When a surface Ti atom (bonded to 5 N, and to O of the adsorbate; level with the adsorbate-free surface's top heavy atom; one of 2 alike) beside reacted EtCOOH (split into C3H5O2 (on Ti) and H (on Ti)) on clean (100) surface of TiN (surface coverage 0.86 nm⁻²) is calculated with RPBE ΔSCF on r²SCAN+rVV10 geometries (remark: its lab check passed, but had no case like this; its calibration, in a metal, may not carry over; other products may be lower), the Ti 2p3/2 core-level binding energy relative to E_F (calibrated against one experimental peak) is 455.10 eV.